At the HSEsol level, Y6ScInN8 in No. 12 shows a calculated bandgap of 1.40 eV.